{"formula": "ordered Sn0.25Si0.75O2", "sg": "Cmmm", "case": "Ge-for-Si substitution (site 2 of 2), 1 of 6 replaced", "xc": "r²SCAN", "length of lattice vector a [Å]": 6.077, "b-axis length [Å]": 6.251, "c-axis lattice parameter [Å]": 5.697, "mean distance between the dopant and its 6 nearest neighbours [Å]": 1.887, "relative change in mean atomic volume [%]": 2.291}
{"formula": "ordered Cd0.5Hg0.5Te", "sg": "R3m", "xc": "GGA-PBEsol", "length of lattice vector a [Å]": 4.604, "c-axis lattice parameter [Å]": 22.50}
{"formula": "Cu2Sb-type MnAlGe", "sg": "P4/nmm", "case": "(100) surface, 5.8 Å film", "xc": "LDA", "workfunction [eV]": 4.55}
{"formula": "TiSiC2(10-10) surface", "sg": "P63mc", "case": "d_slab = 11.1 Å", "xc": "PET-OMAD-S (machine-learned potential)", "surface energy per unit area [J/m²]": 1.70}